First-principles data

InGaZnO4 (P2/m, #10), gallium vacancy, Ga and Zn ordered in rows, charge -2, spin 1/2, about Cs symmetry
functional: HSE06 hybrid DFT
remark: this charge is never the stable one; a lower, rearranged state exists; the state is in doubt
net unpaired spin on all gallium atoms combined: -0.01 electrons
net unpaired spin on all indium atoms combined: 0.00 electrons
net unpaired spin on all oxygen atoms combined: 0.99 electrons
net unpaired spin on all zinc atoms combined: 0.01 electrons

wurtzite GaN (P63mc), Ge on N's site, charge 0, spin 1/2, about C1 symmetry
functional: PBEsol on HSE06 geometries
net unpaired spin on all gallium atoms combined: 0.24 electrons
net unpaired spin on all germanium atoms combined: 0.35 electrons
net unpaired spin on all nitrogen atoms combined: 0.41 electrons